Calculated properties

1. orthorhombic AgAu3Cu2Ga4 (Amm2): LDA (remark: doubtful: it includes the strain energy of another functional's geometry) energy of mixing from Ag2CuGa2 and Au2CuGa2 in the I4mm structure -12.83 meV/atom
2. orthorhombic Ag3AuCu2Ga4 (Amm2): PET-OMat-S (machine-learned potential) (remark: doubtful: the cell and its end members may not have kept one structure) energy of mixing from Ag2CuGa2 and Au2CuGa2 in the I4mm structure -5.671 meV/atom